Calculated properties

Crystal, Space group, Method, ΔEf [eV per atom]
Li4GeO4, P-421c, r2SCAN meta-GGA, -2.07
OsMnVSi, F-43m, r2SCAN meta-GGA, -0.45
ZrCuCsTe3, P21/m, r2SCAN+rVV10, -0.97
PrNi2Si2, I4/mmm, DFT (PBE), -0.79
RuFeBa2O6, R3m, r2SCAN meta-GGA, -2.17
SnMnN2, Pna21, r2SCAN meta-GGA, -0.17
Sm(OH)S·2H2O, Cm, vdW-DF-cx, -1.39
AlSbI6, C2/m, r2SCAN+rVV10, -0.55
MgCaP2S6, P312, DFT (PBE), -0.90
AuPt3, Pm-3m, r2SCAN+rVV10, 0.05
Cu2NaS2, P-3m1, r2SCAN meta-GGA, -0.64
Hg2BaP2, I41/amd, r2SCAN meta-GGA, -0.57